Computed values

Crystal; Space group; Case; Theory; Result
Ga3AlN2As2; P3m1, No. 156; -; LDA; electronic density of states near the Fermi level (within about 0.2 eV) 0.070 states/eV per atom
AlIn3Br12; C2, No. 5; -; r2SCAN+D3(BJ); volume per atom 30 A^3/atom
Sc4Au3Cu; P4/mmm, No. 123; +1.5% equibiaxial strain in (001); r2SCAN; "cell parameter a 3.400 Å; unit cell dimension c 13.22 Å; volumetric mass density 9.062 g/cm3; ⟨dNN⟩ 2.908 Å; d_min(Cu–first shell) 2.864 Å; longest center-to-vertex distance in the Cu coordination polyhedron 2.864 Å"
MoPtAu; Cmmm, No. 65; fixed MoPdPt cell; PBEsol; ΘD (elastic) 342.3 K